Computed values

At the WC level, cubic LaAlO3 in Pm-3m (+3% uniaxial strain along [001], other dimensions held) shows an E_strain of 9.921 meV/atom and a uniaxial normal stress (compression negative) of 9.481 GPa.

According to GGA-PBE, a sheet of Bi2Te2S (+4% biaxial strain in its plane) has an E_strain of 22.26 meV/atom and a mean normal membrane stress (tension positive) of 2.728 N/m.

At the EAM (force field) level, orthorhombic Al5 Ti3 in Pmmm, No. 47 (+3% (001) biaxial strain) shows an E_strain of 13.38 meV/atom and an average in-plane stress (tensile positive) of 3.898 GPa.

At the rigid-ion Morse (force field) level, SnSi3O8 in C2/m (-2% uniaxial strain along [010]) shows an E_strain of 4.336 meV/atom and a uniaxial normal stress (compression negative) of -7.797 GPa.

At the GGA-PBEsol level, pyrite-type iridium oxide (+2% (111) biaxial strain) shows an E_strain of 13.93 meV/atom and an average in-plane stress (tensile positive) of 11.15 GPa.

According to GFN1-xTB (tight binding), monoclinic Al1 As6 Ga6 Sb1 in Cm, No. 8 (+1.6% (001) biaxial strain, out-of-plane dimension fixed) has an E_strain of 4.949 meV/atom and an average in-plane stress (tensile positive) of 1.954 GPa.

According to PET-OMAD-S (machine-learned potential), tetragonal Hf1 O8 Ti1 Zr2 in P4̄2m, No. 111 (-3% [001] uniaxial strain, lateral dimensions fixed) has an E_strain of 12.28 meV/atom and a uniaxial normal stress (compression negative) of -12.86 GPa.

At the PET-OMAD-S (machine-learned potential) level, orthorhombic ordered Ga₀.₇₅Al₀.₂₅P in Amm2, No. 38 (-2% (001) biaxial strain) shows an E_strain of 6.224 meV/atom and an average in-plane stress (tensile positive) of -2.526 GPa.

At the EAM (force field) level, orthorhombic Co1 Cu1 Fe1 Pd1 in Pmmm, No. 47 (+1.5% (001) biaxial strain) (remark: doubtful: it relaxed to a cell whose proportions differ from the given one's by over 8%) shows an E_strain of 1.646 meV/atom and an average in-plane stress (tensile positive) of 1.306 GPa.

According to CHGNet 0.3.0 (machine-learned potential), tetragonal In1 Na1 O1 in P4/mmm, No. 123 (-0.75% (001) biaxial strain) has an E_strain of 0.614 meV/atom and an average in-plane stress (tensile positive) of -0.809 GPa.

At the MACE-MPA-0 (machine-learned potential) level, trigonal Fe1 Li1 S2 in P3̄m1, No. 164 (shear strain of +3.6% between the [0001] and [11̄00] directions) shows an E_strain of 1.862 meV/atom and a shearing stress (τ) of 1.115 GPa.

According to PBE+D3(BJ), monoclinic Mo1 S2 Se6 W3 in Pm, No. 6 (-1.5% [010] uniaxial strain) has an E_strain of 2.888 meV/atom and a uniaxial normal stress (compression negative) of -3.179 GPa.

According to PET-OMat-S+D3(BJ) (machine-learned potential), monoclinic zirconium tetrabromide in P2/c, No. 13 (+3% (001) biaxial strain) has an E_strain of 3.154 meV/atom and an average in-plane stress (tensile positive) of 0.452 GPa.

At the rigid-ion Morse (force field) level, monoclinic ordered Sn₀.₅Si₀.₅O₂ in P2₁/c, No. 14 (+2.4% (001) biaxial strain) shows an E_strain of 14.52 meV/atom and an average in-plane stress (tensile positive) of 8.664 GPa.

According to GGA-PBEsol, a two-dimensional crystal of Hf1 S2 Se2 Ti1 (uniaxial strain ε_xx = +1%, x ∥ shortest lattice vector) has an E_strain of 0.620 meV/atom and an in-plane uniaxial stress (+ tensile, − compressive) of 0.676 N/m.

According to GFN1-xTB (tight binding), rhombohedral ordered Ge₀.₇Si₀.₃ in R3m, No. 160 (+1.6% (101̄0) biaxial strain) has an E_strain of 5.017 meV/atom and an average in-plane stress (tensile positive) of 2.077 GPa.

At the PET-OMat-S (machine-learned potential) level, trigonal Fe2 Ni1 in P3̄m1, No. 164 (+2% (0001) biaxial strain) shows an E_strain of 8.403 meV/atom and an average in-plane stress (tensile positive) of 5.492 GPa.

At the SevenNet-0 (machine-learned potential) level, orthorhombic C1 Hf4 N2 in Cmme, No. 67 (+0.8% (001) biaxial strain) shows an E_strain of 1.664 meV/atom and an average in-plane stress (tensile positive) of 2.382 GPa.

According to GGA-PBEsol, hexagonal titanium orthosilicate in P6₃mc, No. 186 (-0.5% (0001) biaxial strain) has an E_strain of 0.568 meV/atom and an average in-plane stress (tensile positive) of -0.723 GPa.

At the SevenNet-l3i5 (machine-learned potential) level, orthorhombic Ag7 Cu5 Sb1 Sn3 in Pmm2, No. 25 (shear strain of +3.38% between the [001] and [010] directions) shows an E_strain of 0.369 meV/atom and a shearing stress (τ) of 0.162 GPa.

According to LDA, cubic potassium hexafluorosilicate in Fm3̄m, No. 225 (-0.5% (111) biaxial strain) has an E_strain of 0.335 meV/atom and an average in-plane stress (tensile positive) of -0.282 GPa.

At the non-SCC DFTB (tight binding) level, beta-quartz silica (+1% (0001) biaxial strain) shows an E_strain of 1.118 meV/atom and an average in-plane stress (tensile positive) of 1.379 GPa.

According to LDA, orthorhombic S2 Si1 Ti1 in Pmm2, No. 25 (+1.5% [100] uniaxial strain) (remark: doubtful: it includes the strain energy of another functional's geometry) has an E_strain of 2.184 meV/atom.

According to SevenNet-l3i5 (machine-learned potential), rhombohedral ordered In₁.₅Al₀.₅O₃ in R3, No. 146 (-1.6% [0001] uniaxial strain) has an E_strain of 1.740 meV/atom and a uniaxial normal stress (compression negative) of -2.902 GPa.

At the rigid-ion Morse (force field) level, cubic Ba2 O6 Sn1 Zr1 in Fm3̄m, No. 225 (shear strain of +2.4% between the [001] and [110] directions) shows an E_strain of 2.329 meV/atom and a shearing stress (τ) of 2.160 GPa.

At the PET-OMat-S (machine-learned potential) level, hexagonal As7 Ni12 Y2 in P6̄, No. 174 (+2% (0001) biaxial strain) shows an E_strain of 7.128 meV/atom and an average in-plane stress (tensile positive) of 3.962 GPa.

According to SevenNet-l3i5 (machine-learned potential), monoclinic ordered Hf₀.₆Zr₀.₄N in C2/m, No. 12 (+3% (001) biaxial strain) has an E_strain of 29.00 meV/atom and an average in-plane stress (tensile positive) of 12.45 GPa.

According to GGA-PBEsol, trigonal Hf2 O9 Sn1 Sr3 in P3̄m1, No. 164 (+1.6% (0001) biaxial strain) (remark: doubtful) has an E_strain of 6.281 meV/atom.

At the GGA-PBE level, Ge3SSeTe in P3m1 (-2.25% biaxial strain in the (11-20) plane) shows an E_strain of 6.201 meV/atom and an average in-plane stress (tensile positive) of -1.949 GPa.

At the SevenNet-0 (machine-learned potential) level, tetragonal Nb2 Ru3 Ta1 in P4/mmm, No. 123 (-3.6% (100) biaxial strain, out-of-plane dimension fixed) shows an E_strain of 62.26 meV/atom and an average in-plane stress (tensile positive) of -18.32 GPa.

According to MACE-MPA-0 (machine-learned potential), rhombohedral Ga2 In1 O6 Sc1 in R3, No. 146 (+0.75% (0001) biaxial strain) has an E_strain of 1.389 meV/atom and an average in-plane stress (tensile positive) of 2.624 GPa.

At the LDA level, In2PSb in P3m1 (+1% uniaxial strain along [0001]) shows an E_strain of 0.878 meV/atom and a uniaxial normal stress (compression negative) of 0.965 GPa.